Simulation summary

Q: What does GGA-PBEsol give for cubic La2FeAlO6 (Fm-3m) (2.5 GPa)?
A: The calculated band gap is 0.0 eV.

Q: What does GGA-PBEsol give for monoclinic Y2Sc3N5 (C2/m) (under uniaxial strain of -3% in the [100] direction)?
A: The calculated band gap is 0.0 eV.